r2SCAN meta-GGA predicts that B segregant at the Al-terminated Cu(111)/α-Al2O3(0001) coincidence interface (solute at the most stable interstitial site, one per 0.72 nm², 13:4 coincidence cell, 13.9° rotation, Al2O3 strained by -4.2% and -4.2%) (remark: not checked against measurements; an idealized interface, with no sites tried inside the Al2O3; the cell's two interfaces act on each other across the thin layer; a lower, rearranged form isn't counted) has a solute segregation energy, referenced to an interstitial site in bulk Cu (negative values favour segregation) of -0.95 eV. r2SCAN meta-GGA gives interfacial O at coincident Cu(111)/W(110) (substitution at the most compressed Cu site, one solute atom every 1.11 nm², surface cells coinciding 10:8, rotation angle 5.3°, W strained -0.3%/-2.3%) (remark: not checked against measurements; an idealized interface, with no sites tried inside the W) a solute segregation energy, referenced to an interstitial site in bulk Cu (negative values favour segregation) of 0.21 eV.